Computed values

Crystal & Symmetry & Case & Method & Remark & Result & experimental value \\
\hline
alpha-SnO & P4/nmm & In on Sn's site next to In on Sn's site & HSE & - & E(0/-) - E$_{VBM}$ 0.33 eV; E$_{CBM}$ - E(0/-) 0.28 eV; E(-/2-) - E$_{VBM}$ 0.47 eV; E$_{CBM}$ - E(-/2-) 0.15 eV & - \\
Y$_{3}$InO$_{6}$ & R$\bar{3}$ & N incorporated on the O sublattice (NO), at (0.03, 0.21, 0.4), Wyckoff 18f & HSE & - & E(2+/0) - E$_{VBM}$ 1.54 eV; E$_{CBM}$ - E(2+/0) 3.67 eV; E(0/-) - E$_{VBM}$ 2.27 eV; E$_{CBM}$ - E(0/-) 2.93 eV & - \\
Ga3AlO6 & R-3 & Al vacancy & r2SCAN with HSE06 band edges & - & E(2-/3-) - E$_{VBM}$ 2.57 eV; E$_{CBM}$ - E(2-/3-) 2.70 eV & - \\
Ba4Zr3O10 & I4/mmm & Nb on Zr's site, site 2a at 0 0 0 & HSE & further charges may be stable & E(+/0) - E$_{VBM}$ 3.88 eV; E$_{CBM}$ - E(+/0) 0.80 eV; E(0/-) - E$_{VBM}$ 4.41 eV; E$_{CBM}$ - E(0/-) 0.28 eV & - \\
Ba2ZnSb2 & Ibam & Tb on Ba's site & HSE & 4f levels left out & E(+/0) - E$_{VBM}$ 0.77 eV; E$_{CBM}$ - E(+/0) 0.03 eV & - \\
RbIn5S8 & C2/m & S on In's site, site 4i at 0.21 0 0.84 & r2SCAN with HSE06 band edges & further charges may be stable & E(+/-) - E$_{VBM}$ 1.46 eV; E$_{CBM}$ - E(+/-) 0.87 eV & - \\
baddeleyite-type HfO$_{2}$ & - & oxygen–hafnium divacancy (VO–VHf) & HSE & the host may rearrange around v_Hf–v_O(+1); the host may rearrange around v_Hf–v_O(0) & E(+/0) - E$_{VBM}$ 1.43 eV; E$_{CBM}$ - E(+/0) 4.26 eV & - \\
TiSnO$_{4}$ & Cm & Sn interstitial (Sn$_{i}$) & DD-RSH-CAM & - & E(4+/3+) - E$_{VBM}$ 3.39 eV; E$_{CBM}$ - E(4+/3+) 1.46 eV & - \\
CdZnGe$_{2}$P$_{4}$ & I$\bar{4}$ & Sb incorporated on the Ge sublattice (SbGe), Wyckoff 2d, x = 0, y = 0.5, z = 0.75 & HSE & - & E(+/0) - E$_{VBM}$ 1.54 eV; E$_{CBM}$ - E(+/0) 0.30 eV; E(0/-) - E$_{VBM}$ 1.79 eV; E$_{CBM}$ - E(0/-) 0.05 eV & - \\
beta-Ga$_{2}$O$_{3}$ & - & Fe incorporated on the Ga sublattice (FeGa) & r²SCAN & - & E(+/0) - E$_{VBM}$ 0.58 eV; E(0/-) - E$_{VBM}$ 3.19 eV & Ga2O3 (β, C2/m): defect level below the conduction band = 0.8 eV (for Fe, deep acceptor, mainly on octahedral Ga(II) site) \\
tetragonal LaYZn2As2O2 & P4mm & vacancy on the As sublattice, site at 0 0 0.46, multiplicity 1, Wyckoff letter a & DD-RSH-CAM & - & E(+/0) - E$_{VBM}$ 1.32 eV; E$_{CBM}$ - E(+/0) 0.46 eV; E(0/-) - E$_{VBM}$ 1.39 eV; E$_{CBM}$ - E(0/-) 0.39 eV; E(-/2-) - E$_{VBM}$ 1.59 eV; E$_{CBM}$ - E(-/2-) 0.20 eV & - \\
BaMgBiF & P4/nmm & Nd on Ba's site & r2SCAN+rVV10 with HSE06 band edges & 4f levels left out & E(+/0) - E$_{VBM}$ 1.48 eV; E$_{CBM}$ - E(+/0) 0.02 eV & - \\
lithiowodginite (LiTa$_{3}$O$_{8}$) & - & W incorporated on the Ta sublattice (WTa), 4e (0, 0.67, 0.25) & HSE & - & E(+/0) - E$_{VBM}$ 3.60 eV; E$_{CBM}$ - E(+/0) 1.38 eV; E(0/-) - E$_{VBM}$ 3.99 eV; E$_{CBM}$ - E(0/-) 0.99 eV; E(-/2-) - E$_{VBM}$ 4.63 eV; E$_{CBM}$ - E(-/2-) 0.36 eV & - \\
InSiTe$_{3}$ & C2/m & Te vacancy (VTe), Wyck. 4i, x/a = 0.25, y/b = 0, z/c = 0.26 & HSE & further charges may be stable & E(2+/0) - E$_{VBM}$ 0.39 eV; E$_{CBM}$ - E(2+/0) 0.71 eV & - \\
Ca$_{5}$Si$_{2}$N$_{6}$ & C2/m & O incorporated on the N sublattice (ON), 8j, frac. coords. 0.24 0.15 0.86 & HSE & further charges may be stable & E(+/-) - E$_{VBM}$ 3.60 eV; E$_{CBM}$ - E(+/-) 0.12 eV & - \\
H-type La2Si2O7 & P-1 & interstitial O & HSE & - & E(2+/+) - E$_{VBM}$ 0.61 eV; E$_{CBM}$ - E(2+/+) 6.27 eV; E(+/0) - E$_{VBM}$ 1.27 eV; E$_{CBM}$ - E(+/0) 5.61 eV; E(0/2-) - E$_{VBM}$ 2.56 eV; E$_{CBM}$ - E(0/2-) 4.32 eV & - \\